Computed values

stannite Cu2CdSnS4 (I-42m), +1% uniaxial strain along [100] by r2SCAN → E_strained − E_unstrained 0.249 meV per atom, uniaxial tensile stress (negative in compression) 0.419 GPa
Cs4Li3AgTi2Te8 (C2), +1% biaxial strain in the (001) plane by PET-OMat-S (machine-learned potential) → E_strained − E_unstrained 0.601 meV per atom, mean in-plane stress σ∥ (positive = tensile) 0.258 GPa
Sr2CaGa2As4 (C2/m), -3.6% biaxial strain in the (001) plane by MACE-MPA-0 (machine-learned potential) → E_strained − E_unstrained 19.16 meV per atom, mean in-plane stress σ∥ (positive = tensile) -3.489 GPa
BaIrO₂ (Cmcm), (010) plane strained biaxially by +2%, remaining dimensions unchanged by HSE06 (remark: doubtful) → E_strained − E_unstrained 8.535 meV per atom
Sn₄Si₃Ge (P3m1), -1.5% isotropic strain within the (0001) plane by r2SCAN → E_strained − E_unstrained 6.121 meV per atom, mean in-plane stress σ∥ (positive = tensile) -2.365 GPa
Ag₂Ta₂Se₅S (Cm), ε_[010] = -1%, uniaxial by PET-OMAD-S (machine-learned potential) → E_strained − E_unstrained 0.669 meV per atom, uniaxial tensile stress (negative in compression) -1.090 GPa
AlIn₂Se₃ (P1), under uniaxial strain of +3.6% in the [010] direction, other dimensions fixed by rev-vdW-DF2 → E_strained − E_unstrained 7.257 meV per atom, uniaxial tensile stress (negative in compression) 2.266 GPa
Ni2Au3CuSn6 (P-31m), +0.5% biaxial strain in the (0001) plane by PBEsol → E_strained − E_unstrained 0.313 meV per atom, mean in-plane stress σ∥ (positive = tensile) 0.765 GPa
eta2-AlCu, +1.5% isotropic strain within the (001) plane by PET-OMat-S (machine-learned potential) → E_strained − E_unstrained 4.022 meV per atom, mean in-plane stress σ∥ (positive = tensile) 2.992 GPa
ZrSiC2 (P3m1), -0.75% biaxial strain in the (0001) plane by PBEsol → E_strained − E_unstrained 1.497 meV per atom, mean in-plane stress σ∥ (positive = tensile) -2.206 GPa
K₂CeAg₂S₄ (C2/m), ε_[001] = -4.5%, uniaxial by PET-OMat-S+D3(BJ) (machine-learned potential) → E_strained − E_unstrained 8.087 meV per atom, uniaxial tensile stress (negative in compression) -2.437 GPa
Pb₂ZrTiO₆ (Pmm2), -1.5% isotropic strain within the (001) plane by PBEsol → E_strained − E_unstrained 3.249 meV per atom, mean in-plane stress σ∥ (positive = tensile) -2.377 GPa
TiBi₂FeO₆ (R3̄), -3% isotropic strain within the (0001) plane by PET-OMat-S (machine-learned potential) → E_strained − E_unstrained 17.55 meV per atom, mean in-plane stress σ∥ (positive = tensile) -7.166 GPa
SrMgZnF₆ (P312), +0.5% isotropic strain within the (0001) plane by PBEsol → E_strained − E_unstrained 0.182 meV per atom, mean in-plane stress σ∥ (positive = tensile) 0.523 GPa
InGa₃P₂Sb₂ (Cmm2), ε_[100] = -1.5%, uniaxial by PBEsol → E_strained − E_unstrained 1.801 meV per atom, uniaxial tensile stress (negative in compression) -1.431 GPa
MgPbSSe (P-6m2), -0.8% biaxial strain in the (0001) plane by SCAN → E_strained − E_unstrained 1.700 meV per atom, mean in-plane stress σ∥ (positive = tensile) -0.919 GPa